1. zinc fluorogermanate (R-3): HSE06 hybrid DFT calculated smallest valence-to-conduction band separation at the same k-point 7.31 eV
2. 3C-germanium carbide: r2SCAN meta-GGA K_0 190 GPa
3. Zr2TiFe3Si3 (Ima2), nonmagnetic calculation: r2SCAN meta-GGA calculated electronic band gap 0.00 eV
4. boron fluoride oxide (P3m1): HSE06 hybrid DFT calculated smallest valence-to-conduction band separation at the same k-point 11.02 eV
5. Sc3Ti2Sn3 (P63/mcm): r2SCAN meta-GGA ρ 5.64 g/cm³, energy relative to competing phases -16 meV atom⁻¹, atomisation energy per atom 4.55 eV atom⁻¹, electronic density of states at the Fermi level N(E_F) 0.40 per eV per atom
6. ThMn3CoB (P6/mmm): r2SCAN meta-GGA ΔH_f -0.16 eV atom⁻¹
7. CoBO3 (R-3c): r2SCAN meta-GGA volume per atom 7.8 Å³/atom
8. alpha-diarsenic triselenide: r²SCAN+rVV10 ρ 4.91 g/cm³, energy relative to competing phases -37 meV atom⁻¹, atomisation energy per atom 2.98 eV atom⁻¹ [measured: density 4.85 g/cm³ (monoclinic, single crystal, 293 K); As2Se3 (phase not stated): cohesive energy 2.93 eV per atom (heats of formation)]
9. K2Ag3Pb2O6 (P-31m): r2SCAN meta-GGA net magnetization 0.00 μB per atom
10. TaOF3 (Cmcm): r²SCAN+rVV10 calculated electronic band gap 3.78 eV
11. MnCr3S6 (R3): r2SCAN meta-GGA ΔH_f -0.97 eV atom⁻¹
12. TlYI4 (P21/c): r2SCAN meta-GGA ΔH_f -1.30 eV atom⁻¹
13. rubidium germyl (Pnma): r²SCAN+rVV10 energy relative to competing phases -47 meV atom⁻¹
14. K2Ag2GeS4 (Fddd): r²SCAN+rVV10 net magnetization 0.00 μB per atom
15. Bi2Ge2Te3Se2 (P-3m1): HSE06 hybrid DFT calculated smallest valence-to-conduction band separation at the same k-point 1.10 eV
16. Cd2MnI6 (P-31m): r²SCAN+rVV10 ρ 5.47 g/cm³, energy relative to competing phases 3 meV atom⁻¹, atomisation energy per atom 2.39 eV atom⁻¹
17. magnesium metaborate (Pc): r2SCAN meta-GGA modulus of rigidity 102 GPa, Young's modulus 255 GPa
18. K2Ba2V3F12 (P-3): r²SCAN+U ρ 4.33 g/cm³
19. LaMnAsSe (P4/nmm): r2SCAN meta-GGA maximum local moment m_max 3.97 μB, magnetization 0.00 T, magnitude of the spin polarization at the Fermi level 0.0 %, energy of the lowest non-ferromagnetic order relative to the ferromagnetic state -263.5 meV per magnetic atom
20. LaInS2 (R-3m): r²SCAN+rVV10 net magnetization 0.00 μB per atom
21. Rb8Fe2Au7As2 (I4/mmm): r2SCAN meta-GGA net magnetization 0.00 μB per atom
22. YF5 (Cmmm): DFT (PBE) ΔH_f -2.70 eV atom⁻¹
23. PbFeF7 (C2/c): r²SCAN+U ΔH_f -2.29 eV atom⁻¹
24. 2H-CuCoO2, nonmagnetic calculation: r²SCAN+U calculated smallest valence-to-conduction band separation at the same k-point 1.96 eV